Simulation summary

According to r²SCAN-D4//ωB97X-D3(BJ), the gas-phase dissociative electron attachment e⁻ + PtMe(cod) → Pt(cod)⁻ + CH3 (cod: 1,5-cyclooctadiene) (remark: not checked against measurements) has a thermochemical threshold at 0 K of 1.95 eV.
At the PBE0-D3(BJ)//ωB97X-D3(BJ) level, the gas-phase dissociative ionization e⁻ + WCl5(PMe3) → WCl4(PMe3) + Cl⁺ + 2 e⁻ (remark: not checked against measurements) shows a thermochemical threshold at 0 K of 15.67 eV.